LDA on rescaled PBEsol geometries predicts that a CoSi2(335) slab (CaF₂ structure, non-reconstructed, cut off-axis from (111), complete Si–Co–Si sandwich atop each terrace, step-edge termination of minimum PBEsol energy midway between the Si-rich and Co-rich limits, fewest neighbors on Si (5), 1 more Si per edge repeat than bulk and terraces account for) (remark: not checked against measurements) has a workfunction of 5.05 eV.
B2GP-PLYP-D3(BJ)//ωB97X-D3(BJ) gives the gas-phase dissociative electron attachment e⁻ + SbMe2 → SbMe + CH3⁻ (remark: not checked against measurements) a thermochemical threshold at 0 K of 2.26 eV.
r2SCAN+rVV10 gives Re on W's site beside a vacancy of Se in free-standing monolayer 2H-WSe2 (remark: not checked against measurements) a binding energy E_b (positive if bound) for neutral defects of 0.75 eV.
ωB97M-V//ωB97X-D3(BJ) predicts that the reactant complex of the gas-phase ligand exchange Pt(MeCp)(CH3)3 + AlI3 → Pt(MeCp)(CH3)2I + Al(CH3)I2 (singlet) (remark: not checked against measurements) has a ΔH_298 with respect to the isolated reactants of -97.6 kJ mol⁻¹.
r2SCAN+rVV10 gives wurtzite AlN co-doped with Mg (8.33% of cation sites) and Si (8.33% of cation sites) ((0001) film, equibiaxial strain +1%, one SQS realization, cell contents Al40Mg4Si4N48) an ECN(Al) of 3.9, a d_mean(Al), bond length of 1.895 Å, an ECN(Mg) of 4.0, a d_mean(Mg), bond length of 2.036 Å, an ECN(Si) of 3.9 and a d_mean(Si), bond length of 1.787 Å.
PBEsol predicts that a single Mo adatom at an A step (with a square microfacet) of Rh(111) (remark: the adatom is metastable, as it's lower once it enters or rearranges the surface) has an E(step foot) − E(terrace) of -1.213 eV.
LDA gives tetragonal (P42/nmc) ZrO2 with Al on 6.25% of the cation sites and V on 6.25% of the cation sites (stress-free, one quasi-random Zr28Al2V2O64 cell) (remark: the same calculation in r2SCAN+rVV10 missed its lab check; the tetragonal cell is distorted, and is tetragonal only on average) an average clamped static dielectric constant of 30.5, a minimum principal value of the static relative permittivity tensor at fixed strain of 20.2, an intermediate principal static dielectric constant (strain-clamped) of 34.1 and a largest principal static dielectric constant at fixed strain of 37.1.
scalar-relativistic PBE0 predicts that an isolated Zn⁰–Xe⁰ atom pair (lowest state found, head-on (180° c.m. scattering), c.m. energies) (remark: not checked against measurements) has a minimum interatomic separation R_min in a collision at 1 eV of 2.578 Å, a minimum interatomic separation R_min in a collision at 3 eV of 2.170 Å, a minimum interatomic separation R_min in a collision at 10 eV of 1.767 Å, a minimum interatomic separation R_min in a collision at 30 eV of 1.445 Å, a minimum interatomic separation R_min in a collision at 100 eV of 1.131 Å and a minimum interatomic separation R_min in a collision at 300 eV of 0.889 Å.
RPBE//rev-vdW-DF2 gives SiN(CH3)2 on (131)-oriented C54 TiSi2 with a mixed Si/Ti terminating layer (crystal axes chosen so that a < b < c) (remark: the same calculation in rev-vdW-DF2 missed its lab check) a formation energy w.r.t. CH4(g) + NH3(g) + SiH4(g) + H2(g) of 1.14 eV.
ωB97M(2)//PBE0-D3(BJ) predicts that the gas-phase reaction BF3(OH2) → BF3 + H2O (remark: this method missed its lab check) has a BDE_298 of 30.5 kJ mol⁻¹.
r2SCAN + transition-state theory with r2SCAN vibrations gives the Pd vacancy on Pd-terminated Fe2P-type Pd2Si(11-20) (ideal cut, lowest-energy termination) (remark: this method missed its lab check on pure metals' adatoms; the vibrations may not be converged with the k-points; this ideal face wouldn't be stable in equilibrium; the crystal distorts easily, so it may depend on the cell; may be far off, as the crystal is nearly unstable) a log10 of the defect diffusion coefficient along [001] in cm²/s at 300 °C of -13.8.
r²SCAN gives Cu substituting for Si at the (112)[1-10] symmetric tilt grain boundary in C11b MoSi2 (1.22 solute atoms per nm²) (remark: not checked against measurements) an E_seg at the most stable site vs. the same site type in bulk MoSi2 (negative if bound) of -0.68 eV.